First-principles data

| Formula | Symmetry | System | Functional | Remark | Result |
|---|---|---|---|---|---|
| tetragonal SrTiO3 | I4/mcm | Mn on Ti's site, charge 0, spin 3/2, about C1 symmetry, nucleus: Mn with 6 O at 1.86 to 1.96 Å, part of the defect and with the most spin | r²SCAN on HSE06 geometries | transition-metal guests' couplings missed their lab check; some of the distortion may be the host's own; its structure isn't quite that of the measured centre; the orbital term is left out, and may be large | isotropic hyperfine constant a of ⁵⁵Mn -109 MHz; ⁵⁵Mn anisotropic hyperfine coupling b (A∥ = a + 2b) 0.76 MHz |
| α-cristobalite SiO$_{2}$ (101) with silanol number α$_{OH}$ = 4.9 nm⁻² (single silanols) | - | Ru atom (in CHO2Ru; bonded to 2 O, and to 2 O of the surface) of the adsorbed product of the step O-Ru(C5H5)* + HCOOH → O-Ru(O2CH)* + CpH (earlier: RuCp2 binds at O-H and loses Cp as CpH), surface concentration Γ = 0.61 nm⁻² | HSE06 ΔSCF on r²SCAN+rVV10 geometries | its lab check passed, but had no case like this; its calibration, in a metal, may not carry over; the product may have lower forms; about the mean of a spin-split line; less sure for a transition metal in a compound | E$_{B}$(Ru 3d5/2) (adsorbate-free surface E$_{vac}$ = 0, calibrated to one experimental line) 288.11 eV |